Computed values

cubic SrMoO3 in Pm-3m by r2SCAN meta-GGA => median-to-maximum ratio of the plasma frequencies along the three principal axes 0.40, solar absorptance α_s (flat surface) 46 %, light transmittance τ_v of a layer of thickness 10 nm under daylight illumination 73 %, plasmonic quality factor −ε_1/ε_2 at 633 nm 1.22, 633 nm reflectivity 66 %, average interband ε_2 from 800 to 2500 nm 7.0
Ir1 Rh8 Ru2 V1 in #25 by r2SCAN meta-GGA => median-to-maximum ratio of the plasma frequencies along the three principal axes 0.71, solar absorptance α_s (flat surface) 24 %, light transmittance τ_v of a layer of thickness 10 nm under daylight illumination 8 %, plasmonic quality factor −ε_1/ε_2 at 633 nm 0.50, 633 nm reflectivity 74 %, polarization contrast in reflectance at 633 nm 4 points
ZrN (zirconium mononitride) in #164 by r2SCAN+rVV10 => median-to-maximum ratio of the plasma frequencies along the three principal axes 0.60, solar absorptance α_s (flat surface) 42 %, light transmittance τ_v of a layer of thickness 10 nm under daylight illumination 61 %, plasmonic quality factor −ε_1/ε_2 at 633 nm 0.39, 633 nm reflectivity 51 %, polarization contrast in reflectance at 633 nm 55 points
Ga14 Ge1 Ta2 Zn3 in #166 by r2SCAN meta-GGA => median-to-maximum ratio of the plasma frequencies along the three principal axes 1, solar absorptance α_s (flat surface) 25 %, light transmittance τ_v of a layer of thickness 10 nm under daylight illumination 9 %, plasmonic quality factor −ε_1/ε_2 at 633 nm 0.46, 633 nm reflectivity 72 %, polarization contrast in reflectance at 633 nm 2 points
Al5 Si1 Sr1 in #123 by r2SCAN meta-GGA => median-to-maximum ratio of the plasma frequencies along the three principal axes 1, solar absorptance α_s (flat surface) 23 %, light transmittance τ_v of a layer of thickness 10 nm under daylight illumination 15 %, plasmonic quality factor −ε_1/ε_2 at 300 nm 2.44, 300 nm reflectivity 83 %, polarization contrast in reflectance at 300 nm 5 points
As1 Ge5 Te4 in #139 by r2SCAN+rVV10 => median-to-maximum ratio of the plasma frequencies along the three principal axes 1, solar absorptance α_s (flat surface) 25 %, light transmittance τ_v of a layer of thickness 200 nm under daylight illumination 0.00 %, plasmonic quality factor −ε_1/ε_2 at 555 nm 0.87, 555 nm reflectivity 78 %, polarization contrast in reflectance at 555 nm 4 points
NiAs-type TiSe in P63/mmc by r2SCAN+D4 => median-to-maximum ratio of the plasma frequencies along the three principal axes 0.97, solar absorptance α_s (flat surface) 50 %, plasmonic quality factor −ε_1/ε_2 at 633 nm 0.16, 633 nm reflectivity 49 %
In5 Pb2 Te2 in #129 by r2SCAN meta-GGA => median-to-maximum ratio of the plasma frequencies along the three principal axes 1, solar absorptance α_s (flat surface) 28 %, light transmittance τ_v of a layer of thickness 10 nm under daylight illumination 10 %, plasmonic quality factor −ε_1/ε_2 at 250 nm 2.52, 250 nm reflectivity 76 %, polarization contrast in reflectance at 250 nm 2 points